Computed values

Q: What does MGGAC give for the (100) surface of CaPdNiAl5 (space group #44) (film 9.8 angstroms in thickness)?
A: The N(E) within ~0.2 eV of E_F is 0.461 states/eV per atom.

Q: What does DFT-r2SCAN give for a (100)-cut slab of Ti2MoAl3 (thickness ≈ 8 Å, indices referred to the ordered cell, Ge substituted for the outermost Al)?
A: The workfunction is 3.61 eV.

Q: What does DFT-HSE06 give for the (110) surface of MgIrRhAl (space group F-43m) (10.7 Å film)?
A: The computed bandgap energy is 0.00 eV.

Task: estimate the SevenNet-l3i5 (machine-learned potential) result for CsTaP2O8 (space group #12).
Answer: average volume per atom 17.8 Å3/atom